First-principles data

Formula & Case & Method & Remark & Result \\
\hline
the gas-phase dissociative electron attachment e⁻ + NbCl4(NEtMe) → NbCl3(NEtMe)⁻ + Cl & - & B2GP-PLYP-D3(BJ)//ωB97X-D3(BJ) & not checked against measurements & minimum energy thermochemically required for the reaction at 0 K 1.67 eV \\
a-GaZnO (Ga:Zn = 1:2) & Zn atom (bonded to 4 O at 1.95 to 2.18 Å), defect-free, melt-quenched sample 4 & r2SCAN with semicore states & such values missed their lab check; a learned potential made the glass & ⁶⁷Zn C_Q 20.4 MHz \\
Si0.5Ge0.5(100)-(2×1), with one Cl on each dimer atom & surface Si atom (bonded to 2 Si and Ge, and to F of the adsorbate; 3.3 Å below the adsorbate-free surface's top heavy atom) beside reacted ClF3 (split into Cl (on Si) and 3 × F (on Si)), coverage 0.82 per nm² & HSE06 ΔSCF on r2SCAN+rVV10 geometries & one random arrangement of the alloy; other products may be lower & Si 2p3/2 core ionization energy (relative to the vacuum level of the surface with no adsorbate, calibrated using one experimental peak) 106.45 eV; Si 2p3/2 BE shift from the substrate signal 1.01 eV \\
N dopant at the O site of amorphous Ga-Zn-O with cation ratio Ga:Zn = 5:1 & O site, d(O–Ga) = 1.81, 1.92 Å and d(O–Zn) = 2.02 Å in the pristine structure, E$_F$ = E$_{CBM}$, chemical potentials from ½N$_2$ and ½O$_2$ & DFT-HSE06 & a learned potential made the glass; not checked against measurements, and a related check on crystals missed; a single hole may be bound too weakly; one site in one model & charged-state formation energy (q = 0) 4.48 eV \\
CO adsorbed on Si-terminated tetragonal MoSi2(112) precovered with 9.7 CO per nm² & slab cell with a surface area of 1.24 nm² & rev-vdW-DF2 & this method missed its lab check on clean surfaces; the surface itself rearranges; the layer rearranges into a lower form than its reference; the layer has a lower arrangement that the search missed; may include a further rebuilding of the surface & energy of adsorption (negative = exothermic) 0.33 eV; adsorption energy relative to that on the clean surface (positive = destabilized) 1.09 eV \\
a-In–Ga–Zn–O with cation ratio In:Ga:Zn = 2:1:3 & Zn atom (bonded to 4 O; 2.22 Å from the defect) at interstitial H (charge +1; as a hydroxyl; nearest metals Zn at 2.2 Å, Zn at 2.4 Å, Zn at 2.4 Å, Zn at 2.5 Å and Zn at 3.2 Å) & HSE06 on r2SCAN geometries & such values missed their lab check; a learned potential made the glass; includes a lasting rearrangement of the glass & ⁶⁷Zn C_Q 33.0 MHz \\
Ir(100) surface reaction Ir(cod)* → Ir(cyclo[CCH$_2$CH$_2$CHCHCH$_2$CH$_2$CH])* + H* & cod: 1,5-cyclooctadiene & rev-vdW-DF2 & - & r(C···H) of the scissile bond in the transition structure 1.43 Å; ν$_{imag}$ of the transition state (magnitude, slab frozen) 798 1/cm; net Bader charge of the adsorbate at the transition state 0.20 e; ΔZPE‡ (forward) -0.19 eV \\
gas-phase dissociation LaH(NEtMe)2⁻ → LaH(NEtMe)⁻ + NEtMe & - & ωB97M-V//ωB97X-D3(BJ) & not checked against measurements & dissociation energy at 0 K 3.26 eV \\